Computed values

amorphous ternary oxide containing gallium and zinc in a mole ratio of 1 to 5, Zn atom (bonded to 4 O; 3.49 Å from the defect) at an O vacancy holding two H (charge 0; as two H on metals; the missing O was bonded to 4 Zn; nearest metals Zn at 2.0 Å, Zn at 2.1 Å, Zn at 2.4 Å, Zn at 2.8 Å and Zn at 2.9 Å) | DFT-r2SCAN (remark: such values missed their lab check; a learned potential made the glass; includes a lasting rearrangement of the glass) | ⁶⁷Zn NQCC (C_Q): -36.5 MHz | electric field gradient asymmetry parameter: 0.17